Calculated properties

Ba2Zn3Al4Sn [P-4m2, #115]; r2SCAN meta-GGA; 5p-projected electron count per Ba site in the occupied bands: 5.9; occupied Ba 5p band center relative to the Fermi level: -13.39 eV; 3d-projected electron count per Zn site in the occupied bands: 10; occupied Zn 3d band center relative to the Fermi level: -7.33 eV; 3p-projected electron count per Al site in the occupied bands: 2.8; occupied Al 3p band center relative to the Fermi level: -2.46 eV
C16H28Cl2Pt [P-1, #2]; r2SCAN+rVV10; 5d-projected electron count per Pt site in the occupied bands: 8.5; occupied Pt 5d band center relative to the valence band maximum: -1.99 eV; 2p-projected electron count per C site in the occupied bands: 3.2; 1s-projected electron count per H site in the occupied bands: 0.7; occupied H 1s band center relative to the valence band maximum: -4.71 eV; 3p-projected electron count per Cl site in the occupied bands: 5.5